Calculations on the Fe interstitial in beta-N₄Si₃ (total magnetic moment 3 μB for q = -1 and 2 μB for q = -2, metastable configuration at q = -2) with HISS (remark: a real capture probably passes through an excited state; such barriers missed their lab check, and real ones can be far lower) yield a classical capture barrier from the configuration-coordinate curves (electron capture at charge -1) of 0.02 eV and a Marcus capture barrier (electron capture at charge -1) of 0.01 eV. Calculations on interstitial O in alpha-quartz SiO2 in P3221 (net spin 1 μB at charge -1 and 0 μB at charge -2, in a metastable form at charge -2) with HSE06 (remark: such barriers missed their lab check, and real ones can be far lower) yield a classical capture barrier from the configuration-coordinate curves (electron capture at charge -1) of 0.10 eV, a Marcus capture barrier (electron capture at charge -1) of 0.14 eV and a Marcus capture barrier (hole capture at charge -2) of 0.91 eV. Calculations on the Ge–H complex (Ge(Ga)–Hᵢ) in wurtzite GaN in P6₃mc, hexagonal (total magnetic moment 0 μB for q = +2 and 1 μB for q = +1, metastable configuration at q = +2) with HISS (remark: one charge is never the lowest (negative U); the pair isn't bound at some charges; such barriers missed their lab check, and real ones can be far lower) yield a classical capture barrier from the configuration-coordinate curves (hole capture at charge +1) of 0.81 eV. With HISS, we obtain for P incorporated on the Al sublattice in alpha-Al₂O₃ in R3̄c, rhombohedral (net magnetization 0 μB (q = -2), 1 μB (q = -3)) (remark: one charge is never the lowest (negative U); the carrier changes its orbital on the way; from an extrapolated curve; such barriers missed their lab check, and real ones can be far lower) a classical capture barrier from the configuration-coordinate curves (electron capture at charge -2) of 0.10 eV. Calculations on O on C's site next to a vacancy of Si in 4H-SiC in P63mc (on the hexagonal site of C and the quasi-cubic site of Si, net spin 1 μB at charge +1 and 2 μB at charge 0) with HSE06 (remark: may be a broken-symmetry spin state; such barriers missed their lab check, and real ones can be far lower) yield a classical capture barrier from the configuration-coordinate curves (hole capture at charge 0) of 0.57 eV and a Marcus capture barrier (hole capture at charge 0) of 0.56 eV. Calculations on the Hf–vacancy complex (Hf(In)–V(O)) in GaInO₄Zn in P2/m, monoclinic (ordered-cation model, In site coordinated by 6 O at 2.19 Å on average and O site by 3 In and 1 Zn at 2.12 Å on average, total magnetization 1 μB (q = +2) and 0 μB (q = +1), q = +2 in a metastable geometry) with HSE06 (remark: one charge is never the lowest (negative U); the pair isn't bound at some charges; one vibration describes it poorly; such barriers missed their lab check, and real ones can be far lower) yield a classical capture barrier from the configuration-coordinate curves (electron capture at charge +2) of 0.01 eV, a Marcus capture barrier (electron capture at charge +2) of 0.02 eV, a classical capture barrier from the configuration-coordinate curves (hole capture at charge +1) of 0.25 eV and a Marcus capture barrier (hole capture at charge +1) of 0.26 eV. Calculations on In incorporated on the Zr sublattice in monoclinic O₂Zr in P2₁/c, monoclinic (net magnetization 2 μB (q = +1), 1 μB (q = 0)) with DD-r2SCAN (remark: the same atoms are lower as another defect; the host also self-traps holes; from an extrapolated curve; such barriers missed their lab check, and real ones can be far lower) yield a classical capture barrier from the configuration-coordinate curves (hole capture at charge 0) of 0.02 eV and a Marcus capture barrier (hole capture at charge 0) of 0.02 eV. With HSE06, we obtain for the H–N complex (Hᵢ–Nᵢ) in baddeleyite-type HfO₂ (total magnetic moment 0 μB for q = +2 and 1 μB for q = +1, metastable configuration at q = +1) (remark: one charge is never the lowest (negative U); from an extrapolated curve; such barriers missed their lab check, and real ones can be far lower) a classical capture barrier from the configuration-coordinate curves (electron capture at charge +2) of 0.02 eV and a Marcus capture barrier (electron capture at charge +2) of 0.03 eV. With HISS, we obtain for the Cu interstitial in diamond cubic Si in Fd3̄m, cubic (net magnetization 0 μB (q = +1), 1 μB (q = 0)) (remark: depends on the cell's size; such barriers missed their lab check, and real ones can be far lower) a classical capture barrier from the configuration-coordinate curves (electron capture at charge +1) of 0.34 eV and a Marcus capture barrier (electron capture at charge +1) of 0.24 eV. Calculations on Tc on Ga's site in beta-Ga2O3 in C2/m (on the Ga site with 6 O neighbours at a mean 2.00 Å, net spin 2 μB at charge +2 and 3 μB at charge +1) with DD-r2SCAN (remark: the host also self-traps holes; from an extrapolated curve; such barriers missed their lab check, and real ones can be far lower) yield a classical capture barrier from the configuration-coordinate curves (hole capture at charge +1) of 0.02 eV. With HSE06, we obtain for Ni on Al's site in wurtzite AlN in P63mc (net spin 3 μB at charge 0 and 2 μB at charge -1) (remark: such barriers missed their lab check, and real ones can be far lower) a classical capture barrier from the configuration-coordinate curves (hole capture at charge -1) of 1.04 eV and a Marcus capture barrier (hole capture at charge -1) of 0.88 eV.